Simulation summary

According to r2SCAN on HSE06 geometries, the Zn vacancy in ZnGaInO₄ [P2/m] (Ga and Zn ordered in rows, charge -1, spin 1/2, about Cs symmetry, nucleus: In with 6 O at 2.13 to 2.21 Å, 2.2 Å from the atom with the most spin) (remark: this charge is never the stable one) has an indium-115 quadrupole coupling constant eQV_zz/h of 142 MHz and a N↑ − N↓ in the atom's Voronoi cell of -0.006 electrons.